{"compound": "Cr2NbSbO8", "space_group": "Imm2", "method": "DFT-r2SCAN", "formation energy [eV/atom]": -2.3}
{"compound": "double perovskite K₂LiInF₆", "method": "DFT-HSE06", "formation energy [eV/atom]": -2.9}
{"compound": "CsZn4Sb3", "space_group": "P4/mmm", "method": "DFT-r2SCAN", "formation energy [eV/atom]": -0.2}
{"compound": "Cs₂FeO(AsO₄)", "space_group": "C222₁", "method": "r2SCAN+U", "formation energy [eV/atom]": -1.8}
{"compound": "Na4Ir5Pd3B8", "space_group": "P2", "method": "DFT-r2SCAN", "formation energy [eV/atom]": -0.3}
{"compound": "TiRh", "space_group": "P4/mmm", "method": "DFT-PBE", "formation energy [eV/atom]": -0.7, "experimental value": "TiRh (phase not stated): formation enthalpy -143 kJ/mol (calorimetry at 1400 K, high-temperature mixing calorimetry)"}
{"compound": "Dy₃Re₂B₁₀", "space_group": "P2/m", "method": "DFT-PBE", "formation energy [eV/atom]": -0.5}
{"compound": "NiS₂", "space_group": "Pnnm", "method": "DFT-r2SCAN", "formation energy [eV/atom]": -0.4, "experimental value": "NiS2 (Pa-3): formation enthalpy -131.4 kJ/mol (298 K)"}
{"compound": "NaLi₂Mg₂H₇", "space_group": "I4/mmm", "method": "DFT-r2SCAN", "formation energy [eV/atom]": -0.3}
{"compound": "ZnBeSe₂", "space_group": "Pmc2₁", "method": "r2SCANh", "formation energy [eV/atom]": -0.9}
{"compound": "antiperovskite Sr₃PbN", "method": "DFT-r2SCAN", "formation energy [eV/atom]": -0.8}
{"compound": "CsNbI₆", "space_group": "C2/c", "method": "r2SCAN+rVV10", "formation energy [eV/atom]": -0.9}
{"compound": "Li₂MgS₂", "space_group": "Pmn2₁", "method": "DFT-HSE06", "formation energy [eV/atom]": -1.5}
{"compound": "IrTeCl", "space_group": "P2/m", "method": "r2SCAN+rVV10", "formation energy [eV/atom]": -0.2}
{"compound": "Pb₃Rh₂Te₃", "space_group": "R3̄", "method": "r2SCAN+rVV10", "formation energy [eV/atom]": -0.4}
{"compound": "CrTi₂O₄", "space_group": "Fd3̄m", "method": "DFT-r2SCAN", "formation energy [eV/atom]": -2.7}
{"compound": "Ti₅Al₂", "space_group": "Cmmm", "method": "DFT-r2SCAN", "formation energy [eV/atom]": -0.2}
{"compound": "scheelite-type CaMoO₄", "space_group": "I4₁/a", "method": "DFT-PBEsol", "formation energy [eV/atom]": -2.6, "experimental value": "formation enthalpy -369.5 kcal/mol (298 K)"}
{"compound": "TiV₂TcO₈", "space_group": "C2/m", "method": "r2SCAN+U", "formation energy [eV/atom]": -2.5}
{"compound": "CsKH2", "space_group": "I41/amd", "method": "r2SCAN+rVV10", "formation energy [eV/atom]": -0.3}
{"compound": "TlInP2Se6", "space_group": "R-3", "method": "r2SCAN+rVV10", "formation energy [eV/atom]": -0.3}
{"compound": "AgCu₃Cl₄", "space_group": "I4̄2m", "method": "HSEsol", "formation energy [eV/atom]": -0.6}
{"compound": "BaSr2CdSi2O8", "space_group": "P-3", "method": "DFT-HSE06", "formation energy [eV/atom]": -2.8}
{"compound": "Tl₂Mn₃Se₄", "space_group": "Ibam", "method": "DFT-r2SCAN", "formation energy [eV/atom]": -0.8}
{"compound": "LiB₄N₄", "space_group": "P6̄m2", "method": "DFT-PBE", "formation energy [eV/atom]": -1.0}
{"compound": "Li₂FeAlO₄", "space_group": "C222₁", "method": "r2SCAN+U", "formation energy [eV/atom]": -2.5}
{"compound": "monoclinic KNH2", "space_group": "P21/m", "method": "DFT-PBE", "formation energy [eV/atom]": -0.3, "experimental value": "formation enthalpy -28.3 kcal/mol, or -0.307 eV/atom (298 K)"}
{"compound": "Nb3C2N", "space_group": "P-3m1", "method": "DFT-r2SCAN", "formation energy [eV/atom]": -0.8}
{"compound": "U₃N₄S", "space_group": "R3̄m", "method": "DFT-HSE06", "formation energy [eV/atom]": -1.8}
{"compound": "Y₂Co₃Ni", "space_group": "R3̄m", "method": "DFT-r2SCAN", "formation energy [eV/atom]": -0.2}
{"compound": "gamma-In₂Se₃", "method": "DFT-r2SCAN", "formation energy [eV/atom]": -0.7, "experimental value": "In2Se3 (hexagonal): formation enthalpy -343 kJ/mol"}
{"compound": "POF₂", "space_group": "P2₁", "method": "r2SCAN+D4", "formation energy [eV/atom]": -2.4}